First-principles data

Compound, Symmetry, Theory, Distance to the next valence band [eV]
AuIr(SO4)2, C2/m, DFT-r2SCAN, 0.47
Li2AgBi3Se6, C2/m, DFT-r2SCAN, 0.24